[r2SCAN] cubic Zn₃RuSr (Pm3̄m, #221): nearest neighbours (Ru–Zn) = 2.40 Å, nearest neighbours (Sr–Zn) = 3.39 Å
[r²SCAN+U] FeF2 (Pbca): nearest neighbours (Fe–F) = 2.03 Å